DFT results

Calculations on SnIrCoMg in F-43m with LDA yield a total magnetic moment per atom of 0.03 μ_B/atom.
Calculations on Ag2NiPd9 in P4/mmm (-3% biaxial strain in the (001) plane) with WC (remark: doubtful: the k-mesh, or the interpolation on it, may be too coarse) yield a total magnetic moment per atom of 0.11 μ_B/atom.
Calculations on Ag5Ni3 in Cmmm (spins alternating (100) planes) with r²SCAN (remark: doubtful) yield a total magnetic moment per atom of 0.00 μ_B/atom.
Calculations on C20H12N4NiS8 in P-1 (at 4 GPa) with HISS yield a total magnetic moment per atom of 0.04 μ_B/atom.
With WC, we obtain for ReKF6 in Fm-3m a total magnetic moment per atom of 0.25 μ_B/atom.
With r²SCAN, we obtain for Ni3PtFe2 in P4/mmm (-1.6% biaxial strain in the (001) plane) a total magnetic moment per atom of 1.30 μ_B/atom.
With EV93, we obtain for Ta2VO6 in P42/mnm (+3% biaxial strain in the (001) plane, other dimensions held) (remark: not the ground state) a total magnetic moment per atom of 0.33 μ_B/atom.
With LDA, we obtain for TaNiF6 in P4/mmm (P4/mmm order with 33% unlike pairs) a total magnetic moment per atom of 0.21 μ_B/atom.
Calculations on CoNb2O6 in C2/m with TASK yield a total magnetic moment per atom of 0.33 μ_B/atom.
Calculations on Cu3V in Pm-3m with PBEsol yield a total magnetic moment per atom of 0.75 μ_B/atom.
With WC, we obtain for CuKPS4 in I-4 (remark: doubtful: the run may have ended in a false, metastable or unconverged electronic or spin state) a total magnetic moment per atom of 0.00 μ_B/atom.
Calculations on NiCoBa2N2 in Pmmm with HSE06 yield a total magnetic moment per atom of 0.17 μ_B/atom.
With OFR2, we obtain for Sr3NbFe2S9 in P-3m1 a total magnetic moment per atom of 0.47 μ_B/atom.
With HSE06, we obtain for CdGdAsO in P4/nmm (-2.4% biaxial strain in the (001) plane) a total magnetic moment per atom of 1.75 μ_B/atom.
With optB88-vdW, we obtain for VTaSSe3 in P3m1 (on the lattice of TaSnSSe3) a total magnetic moment per atom of 0.19 μ_B/atom.
Calculations on NiPtFe3V in Pmm2 (at 2.5 GPa) with GAM (remark: doubtful) yield a total magnetic moment per atom of 1.19 μ_B/atom.